Calculated properties

A surface Ti atom (bonded to 10 Si; 2.1 Å below the surface's top heavy atom; one of 4 alike) of bare TiSi2 (001) substrate (C54 phase) was studied in r2SCAN ΔSCF on r2SCAN+rVV10 geometries (remark: its lab check passed, but had no case like this; the thin slab distorts; the surface is metastable, as it has a lower form; its calibration, in a metal, may not carry over), where its Ti 2p3/2 binding energy (referenced to the Fermi level, calibrated to one measured line) equals 453.68 eV.
Within RPBE ΔSCF on r2SCAN+rVV10 geometries, a surface Ti atom (bonded to 5 N, and to O of the adsorbate; 0.1 Å below the adsorbate-free surface's top heavy atom) beside intact adsorbed AlMe2(OiPr) on pristine TiN (100) facet (at a coverage of 0.86/nm²) (remark: its lab check passed, but had no case like this; its calibration, in a metal, may not carry over) is found to have a Ti 2p3/2 binding energy (referenced to the Fermi level, calibrated to one measured line) of 454.92 eV.